Simulation summary

Within r²SCAN, Bi<sub>3</sub>InO<sub>6</sub> [R-3] is found to have an occupation n_5p per In atom of 0.7, an occupied In 5p band centre relative to the VBM of -3.61 eV, an occupation n_2p per O atom of 5.0 and an occupied O 2p band centre relative to the VBM of -2.53 eV.
KAgPb<sub>2</sub>I<sub>6</sub> [R3] was studied in r²SCAN+rVV10, where its occupation n_6p per Pb atom equals 1.6, its occupation n_5p per I atom equals 5.4 and its occupied I 5p band centre relative to the VBM equals -1.64 eV.
HfTi<sub>2</sub>Pd<sub>9</sub> [P4/mmm] was studied in r²SCAN, where its occupation n_5d per Hf atom equals 2.7, its E<sub>F</sub>-referenced center of mass of the occupied Hf 5d partial DOS equals -4.01 eV, its occupation n_3d per Ti atom equals 2.7, its E<sub>F</sub>-referenced center of mass of the occupied Ti 3d partial DOS equals -3.14 eV, its occupation n_4d per Pd atom equals 9.3 and its E<sub>F</sub>-referenced center of mass of the occupied Pd 4d partial DOS equals -3.92 eV.
Pd<sub>6</sub>In<sub>2</sub>Bi [P-62m] was studied in r²SCAN, where its occupation n_6s per Bi atom equals 1.7, its E<sub>F</sub>-referenced center of mass of the occupied Bi 6s partial DOS equals -11.43 eV, its occupation n_6p per Bi atom equals 3.1 and its E<sub>F</sub>-referenced center of mass of the occupied Bi 6p partial DOS equals -4.13 eV.
Within r²SCAN, Zr<sub>11</sub>Fe<sub>4</sub>Zn<sub>9</sub> [Cmmm] is found to have an occupation n_4d per Zr atom of 3.4, an E<sub>F</sub>-referenced center of mass of the occupied Zr 4d partial DOS of -1.83 eV, an occupation n_3d per Fe atom of 6.9, an E<sub>F</sub>-referenced center of mass of the occupied Fe 3d partial DOS of -1.98 eV, an occupation n_3d per Zn atom of 9.9 and an E<sub>F</sub>-referenced center of mass of the occupied Zn 3d partial DOS of -7.13 eV.
Al(SeH)Se [Pm] was studied in r²SCAN+rVV10, where its occupation n_3p per Al atom equals 1.6, its occupation n_1s per H atom equals 0.7, its occupied H 1s band centre relative to the VBM equals -5.01 eV, its occupation n_4p per Se atom equals 4.5 and its occupied Se 4p band centre relative to the VBM equals -2.36 eV.
Within r²SCAN+U, K<sub>6</sub>Na<sub>2</sub>MnW<sub>6</sub>O<sub>24</sub>·12H<sub>2</sub>O [R-3m] is found to have an occupation n_3p per K atom of 6.0, an occupied K 3p band centre relative to the VBM of -11.09 eV, an occupation n_3d per Mn atom of 4.8, an occupied Mn 3d band centre relative to the VBM of -3.36 eV, an occupation n_5d per W atom of 3.0 and an occupied W 5d band centre relative to the VBM of -3.96 eV.
Within r²SCAN, LaPd<sub>3</sub>Si [Imma] is found to have an occupation n_5d per La atom of 1.8, an E<sub>F</sub>-referenced center of mass of the occupied La 5d partial DOS of -2.95 eV, an occupation n_4f per La atom of 0.2, an E<sub>F</sub>-referenced center of mass of the occupied La 4f partial DOS of -2.41 eV, an occupation n_4d per Pd atom of 9.3 and an E<sub>F</sub>-referenced center of mass of the occupied Pd 4d partial DOS of -3.51 eV.
Pd<sub>2</sub>Cu<sub>2</sub>Zn<sub>7</sub> [Imm2] was studied in r²SCAN, where its occupation n_4d per Pd atom equals 9.6, its E<sub>F</sub>-referenced center of mass of the occupied Pd 4d partial DOS equals -3.47 eV, its occupation n_3d per Cu atom equals 9.8, its E<sub>F</sub>-referenced center of mass of the occupied Cu 3d partial DOS equals -3.31 eV, its occupation n_3d per Zn atom equals 10 and its E<sub>F</sub>-referenced center of mass of the occupied Zn 3d partial DOS equals -7.61 eV.
Within r²SCAN+U, MgNiO<sub>3</sub> [Pnma] is found to have an occupation n_3d per Ni atom of 8.0, an occupied Ni 3d band centre relative to the VBM of -3.81 eV, an occupation n_2p per O atom of 5.1 and an occupied O 2p band centre relative to the VBM of -2.70 eV.
Within r²SCAN, BaIn<sub>2</sub>Ga<sub>2</sub> [I4/mmm] is found to have an occupation n_5p per Ba atom of 5.9, an E<sub>F</sub>-referenced center of mass of the occupied Ba 5p partial DOS of -14.08 eV, an occupation n_5s per In atom of 1.1, an E<sub>F</sub>-referenced center of mass of the occupied In 5s partial DOS of -5.56 eV, an occupation n_5p per In atom of 2.1 and an E<sub>F</sub>-referenced center of mass of the occupied In 5p partial DOS of -3.40 eV.
Within r²SCAN, La<sub>2</sub>Ta<sub>3</sub>O<sub>8</sub>S<sub>2</sub> [Pnnm] is found to have an occupation n_2p per O atom of 4.8, an occupied O 2p band centre relative to the VBM of -5.30 eV, an occupation n_3p per S atom of 4.6 and an occupied S 3p band centre relative to the VBM of -3.13 eV.
CsEuPSe<sub>4</sub> [P2<sub>1</sub>/m] was studied in r²SCAN+rVV10, where its occupation n_5p per Cs atom equals 6.0, its occupied Cs 5p band centre relative to the VBM equals -9.65 eV, its occupation n_5d per Eu atom equals 1.4, its occupation n_4f per Eu atom equals 6.9, its occupied Eu 4f band centre relative to the VBM equals -0.11 eV and its occupation n_3p per P atom equals 2.9.
Within r²SCAN, K3Ba3IrO8 [R-3m] is found to have an occupation n_3p per K atom of 6.0, an E<sub>F</sub>-referenced center of mass of the occupied K 3p partial DOS of -12.75 eV, an occupation n_5p per Ba atom of 5.9, an E<sub>F</sub>-referenced center of mass of the occupied Ba 5p partial DOS of -11.24 eV, an occupation n_5d per Ir atom of 5.9 and an E<sub>F</sub>-referenced center of mass of the occupied Ir 5d partial DOS of -5.41 eV.
Within r²SCAN, K<sub>4</sub>W<sub>2</sub>O<sub>6</sub>S<sub>2</sub>·3H<sub>2</sub>O [C2/c] is found to have an occupation n_3p per K atom of 6.0, an occupied K 3p band centre relative to the VBM of -11.51 eV, an occupation n_5d per W atom of 3.5, an occupied W 5d band centre relative to the VBM of -3.53 eV, an occupation n_2p per O atom of 4.9 and an occupied O 2p band centre relative to the VBM of -2.61 eV.
Within r²SCAN, Hf<sub>2</sub>ZrPd<sub>2</sub> [P4/mbm] is found to have an occupation n_5d per Hf atom of 2.9, an E<sub>F</sub>-referenced center of mass of the occupied Hf 5d partial DOS of -2.24 eV, an occupation n_4d per Zr atom of 3.0, an E<sub>F</sub>-referenced center of mass of the occupied Zr 4d partial DOS of -1.44 eV, an occupation n_4d per Pd atom of 9.1 and an E<sub>F</sub>-referenced center of mass of the occupied Pd 4d partial DOS of -4.03 eV.